formula; system; functional; remark; result
Nd-doped polar orthorhombic HfO2 (Pca2₁) with Nd on 6.25% of cation sites and charge-compensating vacancies on 1.56% of O sites; (001) film with ε_xx = ε_yy = 0% in the film plane, one quasirandom Hf30Nd2O63 supercell, monodomain, index 1 for the long axis, index 3 for the polarization direction relative to fluorite; r²SCAN; not checked against measurements; "elastic constant C44 90 GPa; elastic constant C55 79 GPa; elastic constant C66 117 GPa"
decomposition of adsorbed SiCl2CH3 to adsorbed CH3 and adsorbed SiCl2 on Co/Si-terminated CoSi2(110); -; harmonic transition-state theory on RPBE//rev-vdW-DF2; -; "log10 k_fwd (s⁻¹) at 200 °C 1.1; log10 k_fwd (s⁻¹) at 300 °C 3.0; log10 k_fwd (s⁻¹) at 400 °C 4.3; log₁₀(k_−1/s⁻¹), reverse step, per site with θ = 1 for each reacting adsorbate, T = 300 °C 5.5"
Rh self-adatom on Rh(111) in the presence of 0.25 ML S; -; r2SCAN+rVV10; "this method missed its lab check on metal adatoms; the program warned about an electronic state; the slab's magnetism may be an artefact; the added element's arrangement is assumed"; adatom binding energy relative to the free atom (negative = bound) -4.811 eV
bare Ge(100) with asymmetric dimers in a p(2×2) arrangement; reaction GaMe3 → GaMe2* + Me* (dissociative adsorption), slab model with a 1.28 nm² lateral cell; r2SCAN+rVV10; -; "ΔZPE_ads before reaction 0.05 eV; zero-point energy correction to the reaction energy from the separated reactants to the product 0.07 eV"